According to DFT-PBE, tetragonal ordered Hf₀.₂₅Zr₀.₇₅O₂ in P4̄m2, tetragonal (biaxially strained by -3% in the (001) plane) has a strain perpendicular to the (001) plane of 1.565 %. At the DFT-PBEsol level, tetragonal niobium arsenide in I4₁md, tetragonal (biaxially strained by -2.4% in the (001) plane) shows a strain perpendicular to the (001) plane of 2.923 %. At the DFT-PBEsol level, rutile-type tungsten dioxide (biaxially strained by -2.4% in the (001) plane) shows a strain perpendicular to the (001) plane of 1.902 %. According to DFT-r2SCAN, tetragonal AuTlSe₂ in I4̄m2, tetragonal (biaxially strained by -1% in the (001) plane) has a strain perpendicular to the (001) plane of 1.264 %. According to DFT-PBEsol, tetragonal lithium zinc thiophosphate in I4̄, tetragonal (biaxially strained by -4.5% in the (001) plane) has a strain perpendicular to the (001) plane of 5.786 %. At the DFT-PBEsol level, L10 VIr in P4/mmm, tetragonal (biaxially strained by -0.75% in the (001) plane) shows a strain perpendicular to the (001) plane of 0.956 %. According to DFT-r2SCAN, tetragonal copper cadmium germanium selenide (biaxially strained by -1.2% in the (001) plane) has a strain perpendicular to the (001) plane of 1.608 %. According to DFT-PBEsol, tetragonal ordered Zr₀.₄Ti₀.₆N in I4/mmm, tetragonal (biaxially strained by +1.5% in the (001) plane) has a strain perpendicular to the (001) plane of -0.675 %. At the DFT-PBEsol level, tetragonal BTO (biaxially strained by -2% in the (001) plane) shows a strain perpendicular to the (001) plane of 3.064 %. According to DFT-PBE, Hf2ZrTiO8 in P-42m (-4.5% biaxial strain in the (001) plane) has a strain perpendicular to the (001) plane of 4.430 %. At the DFT-PBEsol level, tetragonal TiCoCu₂ in P4mm, tetragonal (biaxially strained by +0.5% in the (001) plane) shows a strain perpendicular to the (001) plane of -0.415 %. At the DFT-PBEsol level, tetragonal Cs₂PbSnI₆ in P4/m, tetragonal (biaxially strained by -2% in the (001) plane) shows a strain perpendicular to the (001) plane of 0.968 %. At the DFT-PBE level, tetragonal perovskite SRO in I4/mcm, tetragonal (biaxially strained by +2.4% in the (001) plane) shows a strain perpendicular to the (001) plane of -1.811 %. According to DFT-PBEsol, tetragonal chromium nitride in I4/mmm, tetragonal (biaxially strained by -0.5% in the (001) plane) has a strain perpendicular to the (001) plane of 0.140 %. At the DFT-PBE level, tetragonal CaCu₂O₂ in I4₁/amd, tetragonal (biaxially strained by +1% in the (001) plane) (remark: doubtful) shows a strain perpendicular to the (001) plane of -0.656 %. At the DFT-PBE level, tetragonal KLaTi₂O₆ in I4̄2m, tetragonal (biaxially strained by +0.8% in the (001) plane) shows a strain perpendicular to the (001) plane of -0.597 %. At the DFT (LDA) level, tetragonal KBaTi₂O₆ in P4/mmm, tetragonal (biaxially strained by +2.4% in the (001) plane) shows a strain perpendicular to the (001) plane of -1.503 %. At the DFT-PBEsol level, Fe2Pt3Pd3 in P4mm (+1.6% biaxial strain in the (001) plane) shows a strain perpendicular to the (001) plane of -2.002 %. At the DFT-r2SCAN level, tetragonal AgCu₂Ga in P4/mmm, tetragonal (biaxially strained by +3% in the (001) plane) shows a strain perpendicular to the (001) plane of -5.031 %. At the DFT-PBEsol level, InGa2Al2As5 in I-4m2 (+2% biaxial strain in the (001) plane) shows a strain perpendicular to the (001) plane of -2.049 %. At the DFT-PBE level, tetragonal ordered Ta₀.₅Nb₀.₅Se₄ in P422, tetragonal (biaxially strained by +0.8% in the (001) plane) shows a strain perpendicular to the (001) plane of -0.167 %. According to DFT-PBE, Ruddlesden-Popper strontium orthostannate in I4/mmm, tetragonal (biaxially strained by +1.5% in the (001) plane) has a strain perpendicular to the (001) plane of -0.933 %. According to DFT-PBEsol, KLaSn2O6 in I-42m (-2.25% biaxial strain in the (001) plane) has a strain perpendicular to the (001) plane of 1.788 %. According to DFT (LDA), SnGeS2 in Cm (+0.75% biaxial strain in the (001) plane) has a strain perpendicular to the (001) plane of -0.660 %.